Computed values

At the vdW-DF-cx level, a Ga-on-Au substitution (next to 5 Au, 1 Cu and 5 In) in Au6CuIn3 in #148 (sublattice concentration 1/24) shows a D(E) averaged from about 0.4 eV below to about 0.4 eV above E_F of 0.307 states/eV per atom.
According to HSE06, a (010)-oriented slab of CaO3 (~9 Å thick, outermost O replaced by S) has an ionisation energy of 6.9 eV.
According to PBEsol+DMFT, Co2Pt2Ni3(100) surface in #12 (8.0 Å thick film) has a largest long-lived d-shell local moment in the paramagnetic state of 1.758 μB and a largest unscreened (instantaneous) d-shell local moment of 1.939 μB.
According to vdW-DF-cx, Pb2CdSTe2 in #164 has a computed smallest direct gap of 0.789 eV.
At the r²SCAN level, a Sn-on-Si substitution (site 3 of 3) in Pd4GeSi3 in #6 (sublattice concentration 1/12) shows a substitution energy of 0.3 eV.
According to HSE06, Co2PtTe6(11-20) surface in #162 (10.0 Å thick film) has a D(E) averaged from about 0.2 eV below to about 0.2 eV above E_F of 0.503 states/eV per atom.
According to v2-sregTM, an Ir-on-Cu substitution in Cu2Al3 in #164 (sublattice concentration 1/12) has a D(E) averaged from about 0.4 eV below to about 0.4 eV above E_F of 0.261 states/eV per atom.
At the GGA-PBEsol level, Y6MnAs2 in #189 shows an E_form of -0.6 eV/atom.